At the DFT-PBEsol level, AlLa7 (Fm-3m) shows an electronic DOS in a window of about ±0.2 eV centered on the Fermi energy of 1.224 states/eV per atom.
According to hybrid DFT (HSE06), Ga2BaB2O7 (R32) has a theoretical band gap of 5.7 eV.
At the hybrid DFT (HSE06) level, Bi2CuAgBa2 (P-6m2) (remark: without LO-TO splitting) shows an ω_max(Γ) of 139 1/cm.
According to PET-OMat-S (machine-learned potential), CuPdLa2 (P4/mmm) has a formation enthalpy of -0.4 eV per atom.
According to HISS, MgZn7Si4 (P-43m) has a bulk modulus of 78 GPa.
According to DFT-PBEsol, NiPdGe2 (Pmc21) (same cell size and shape as CoNiGe2) has an electronic DOS in a window of about ±0.2 eV centered on the Fermi energy of 0.268 states/eV per atom.
At the RPA@PBEsol level, oP10-chromium tetraboride (remark: doubtful: it includes the strain energy of another functional's geometry) shows a formation enthalpy of -0.3 eV per atom.
At the r2SCAN+SOC level, Fe2Y2CSi2 (C2/m) shows an electronic DOS in a window of about ±0.2 eV centered on the Fermi energy of 0.430 states/eV per atom.
According to PET-OMAD-S (machine-learned potential), GaZn2Ca3 (P4/mmm) (ε_biax = +1% in the (100) plane) has a strain energy of 0.817 meV per atom and an average in-plane normal stress (+ tensile, − compressive) of 0.556 GPa.
According to DFT (r2SCAN), Ag2BaSiS3Se (P1) has an electron effective mass of 0.27 mₑ.
At the SOGGA level, AgPSe (Pnma) shows a formation enthalpy of 0.0 eV per atom.
At the DFT (LDA) level, Mg2SSe (R-3m) shows a theoretical band gap of 1.9 eV.
According to DFT-PBEsol, HgCd2MgS4 (P3m1) has an electron effective mass of 0.11 mₑ.
According to DFT (r2SCAN), Pt3NiCo2Fe2 (Fmmm) has a net magnetization of 1.5 μB per atom.
At the DFT (r2SCAN) level, hexagonal La2O3 (P-3m1) (-1.5% uniaxial strain along [1-100]) shows a strain energy of 1.074 meV per atom and a uniaxial stress (+ tensile, − compressive) of -1.405 GPa.
In experiments on unstrained GeS (orthorhombic, Pnma), the band gap is 1.65 eV (direct). According to rev-vdW-DF2, GeS (P3m1) (+1% biaxial strain in the (0001) plane) has a theoretical band gap of 0.2 eV.